First-principles data

hexagonal FeGe (P6/mmm) / r²SCAN-L / net spin moment: 0.88 Bohr magnetons per atom; vs expt.: FeGe (B20, P213): saturation moment per atom = 0.5 μB (bulk, field-saturated helimagnet)
Co4Pd5In (P4/mmm) / HSE06 (remark: doubtful: the cell isn't fully relaxed) / net spin moment: 0.95 Bohr magnetons per atom
Ba2IrNiO6 (Fm-3m) / PBEsol (remark: doubtful) / net spin moment: 0.49 Bohr magnetons per atom
Ir3Co13 (Cmm2) / r²SCAN / net spin moment: 1.54 Bohr magnetons per atom
Fe4Pd3Ni (I4/mmm) / MGGAC / net spin moment: 1.74 Bohr magnetons per atom
LaFeIrGa2 (I-4m2) / PBEsol / net spin moment: 0.37 Bohr magnetons per atom
CoCrH6 (R-3) / PBEsol / net spin moment: 0.38 Bohr magnetons per atom
Co3AlNi4 (P2/m) / HSE06 / net spin moment: 1.05 Bohr magnetons per atom
FeRhPd2 (P4/mmm), ↑↑ spin arrangement / LDA / net spin moment: 1.05 Bohr magnetons per atom
VWFe2Co8 (P-4m2) / r²SCAN (remark: doubtful) / net spin moment: 1.35 Bohr magnetons per atom
CoCu3 (Pm-3m), ↑↑↓↓ / r²SCAN / net spin moment: 0.00 Bohr magnetons per atom
HfZr2CrC4 (C2/m) / HSE06 / net spin moment: 0.25 Bohr magnetons per atom
Heusler MnNi2Sb (Fm-3m), -1% uniaxial strain along [001] / PBEsol / net spin moment: 0.98 Bohr magnetons per atom; vs expt.: unstrained MnNi2Sb (L2_1, Fm-3m): saturation moment per atom = 0.88 μB
Ba2MnNiAs2N (P1), spiral order, spins rotating in 120° steps / optB86b-vdW / net spin moment: 0.00 Bohr magnetons per atom
CoAg2Ni6Cu6 (Fmm2), at 2 GPa / PBEsol / net spin moment: 0.29 Bohr magnetons per atom
CrAu3 (P63/mmc), AFM ↑↓↑↓ / PBEsol / net spin moment: 0.00 Bohr magnetons per atom